## gaseous InH3(PMe3), name: trihydrido(trimethylphosphine)indium
G0W0@ωB97X-D3(BJ)//ωB97X-D3(BJ) results
remark: not checked against measurements
ionisation energy of occupied level 8, counted from the highest, degenerate levels grouped: 16.1 eV
ionisation energy of occupied level 9, counted from the highest, degenerate levels grouped: 18.6 eV
ionisation energy of occupied level 10, counted from the highest, degenerate levels grouped: 22.9 eV
ionisation energy of occupied level 11, counted from the highest, degenerate levels grouped: 23.3 eV
ionisation energy of occupied level 12, counted from the highest, degenerate levels grouped: 25.1 eV